rMS-RPBEl predicts that AgAl3 (space group Cmcm, #63) has an atomic volume of 17 A^3/atom.
HSE06 gives Al3Ni2 (space group Immm, #71) (ε_biax = -2% in the (100) plane) (remark: doubtful: it relaxed to a cell whose proportions differ from the given one's by over 8%) an atomic volume of 13 A^3/atom.
LDA gives Mg2SnGeN4 (space group I-4, #82) an atomic volume of 13 A^3/atom.
WC predicts that TaRu5 (space group Cmmm) has a density of states N(E) averaged over approximately EF ± 0.2 eV of 1.008 states/eV per atom.
vdW-DF2 predicts that AgSnSb (space group F-43m, #216) ([001] axis strained uniaxially by +0.75%) has a minimum optical phonon frequency ω_min at the Γ point (imaginary modes negative) of -27.79 cm-1.
rVV10 predicts that ScGeSbTe4 (space group R3m, #160) has an atomic volume of 31 A^3/atom.
r²SCAN+D3(BJ) gives BaMgB2O5 (space group C2, #5) (remark: doubtful) a directional harmonic mean hole mass ⟨1/mh*⟩⁻¹ of 2.923 mₑ.
r²SCAN predicts that InS (space group Pnnm, #58) (+1% biaxial strain in (100), no Poisson relaxation) has an εs of 14.